Computed values

Ru(0001)-p(2×2)-O (θ = 1/4, hcp sites), Ru atom (in C7H9Ru; bonded to 5 C, and to O and 4 Ru of the surface) of the adsorbed product of the step Ru(EtCp)2 → Ru(EtCp)* + EtCp*, areal coverage of 0.99 per square nanometer by RPBE ΔSCF on r2SCAN+rVV10 geometries (remark: its lab check passed, but had no case like this; the product may have lower forms; less sure for a transition metal in a compound) → Ru 3d5/2 binding energy (referenced to the Fermi level, calibrated to one measured line) 279.92 eV, Ru 3d5/2 core-level shift with respect to the substrate line -0.07 eV
bare (110) face of RuAl, surface Ru atom (bonded to 6 Al and 4 Ru, and to F of the adsorbate; 0.1 Å above the adsorbate-free surface's top heavy atom) beside intact adsorbed CF3, areal coverage of 1.00 per square nanometer by r2SCAN ΔSCF on r2SCAN+rVV10 geometries (remark: its lab check passed, but had no case like this; its calibration, in a metal, may not carry over; at best metastable, as a reacted form is lower) → Ru 3d5/2 binding energy (referenced to the Fermi level, calibrated to one measured line) 278.61 eV